DFT results

r2SCAN meta-GGA predicts that the monoclinic AlGaBAs₃(010) surface (Cm, no. 8) (5.6 Å thick) has a surface formation energy of 0.8 J m⁻².